Computed values

r2SCAN+U fit to orders, Monte Carlo gives Fe$_{11}$ZnBiO$_{19}$ (space group #186) (transition: Curie) a T$_C$ from J$_{ij}$ fitted to energies of spin configurations of 484 K.
r2SCAN+rVV10 fit to orders, Monte Carlo gives Cd2Zn5Fe2S10 (space group Pma2) (transition: Curie) a T$_C$ from J$_{ij}$ fitted to energies of spin configurations of 374 K.
r2SCAN+U fit to orders, Monte Carlo predicts that VGaFe$_2$O$_6$ (space group #146) (transition: Curie) has a T$_C$ from J$_{ij}$ fitted to energies of spin configurations of 346 K.
r2SCAN+rVV10 fit to orders, Monte Carlo gives Cr$_2$CaSe$_4$ (space group #227) a T$_C$ from J$_{ij}$ fitted to energies of spin configurations of 224 K.
r2SCAN+rVV10 fit to orders, Monte Carlo predicts that VMnCuSe$_4$ (space group #74) (transition: Curie) has a T$_C$ from J$_{ij}$ fitted to energies of spin configurations of 548 K.
r2SCAN+U fit to orders, Monte Carlo gives W$_2$La$_2$O$_7$ (space group #88) (transition: Curie) a T$_C$ from J$_{ij}$ fitted to energies of spin configurations of 152 K.